First-principles data

Task: estimate the r2SCAN+rVV10 result for a neutral indium antisite on the sulfur site (In_S) (4-fold site) in InCo4S8 (F-43m, No. 216) (supercell size: 26 atoms).
Answer: near-Fermi-level density of states (DOS, window half-width ≈ 0.4 eV) 0.347 states/eV per atom